Computed values

HfS2 (P-3m1) with Nb on 2.08% of the Hf sites (3.1×10²⁰ cm⁻³), bulk layered crystal, periodic array of neutral dopants, at the undoped r2SCAN+rVV10 lattice, site symmetry 2/m, no spin-orbit coupling; TASK on r2SCAN+rVV10 geometries (remark: not checked against measurements; another form is close in energy, and other methods may prefer it); share of the conduction band edge on Nb: 6.6 %; spin splitting of the conduction band edge (minority minus majority): -0.057 eV